[r2SCAN] La2Rh2Sn3 [C2/m]: small-sphere absorption in water over the 400–700 nm range = 16 μm²/μm³, small-sphere absorption in water over the 700–1350 nm range = 6.2 μm²/μm³
[r2SCAN] Ba2AlSn3 [Cm]: intraband plasma frequency = 2.69 eV, Fermi velocity vF (rms) = 4.68 ×10⁵ m/s, ρ0λ product = 33.1 ×10⁻¹⁶ Ω m², lowest free-carrier plasma energy = 2.39 eV, maximum plasma frequency = 2.83 eV, ρλ product along the best axis = 29.6 ×10⁻¹⁶ Ω m²